Calculated properties

According to r2SCAN, SrLa4In5 (space group P4/mmm, #123) (remark: metallic, and in good metals electrons carry most of the heat) has a bulk over shear modulus of 2.19, a longitudinal sound speed of 3.38 km/s, a transverse sound speed of 1.80 km/s, a mean sound speed of 2.01 km/s, a Debye temperature of 190 K and a minimum lattice thermal conductivity of 0.39 W/(m K). At the r2SCAN level, Ca2MgCu (space group Cmcm, #63) shows an interband ε2 (3 eV) of 4.4 and an interband ε2 (5 eV) of 3.0. At the r2SCAN+rVV10 shifted to the HSE06 gap level, platinum monobromide (PtBr) (space group R-3m, #166) shows a refractive index at 589 nm (across c) of 4.52 and a refractive index at 589 nm (along c) of 4.23. At the r2SCAN level, ScRuPtGa (space group F-43m, #216) shows a states at the Fermi level of 0.10 per eV per atom. According to r2SCAN, Y3IrGe3 (space group C2/m) has a mean Bader basin volume (Y) of 16.3 Å³, a mean Bader basin volume (Ir) of 25.4 Å³ and a mean Bader basin volume (Ge) of 24.9 Å³. At the r2SCAN level, KNa6Au4 (space group P-6m2, #187) shows a nearest neighbours (Au–Au) of 2.87 Å, a nearest neighbours (Na–Au) of 2.90 Å and a nearest neighbours (K–Na) of 3.73 Å. According to r2SCAN, the Mössbauer signal from 119Sn nuclei in La3Pt2Sn4 (space group C2/m, #12) has a mean isomer shift against CaSnO3 or SnO2 of 1.87 mm/s. According to r2SCAN, V6FeGe (space group Pm-3, #200) has a mean spins within spheres (Fe) of 1.79 μB.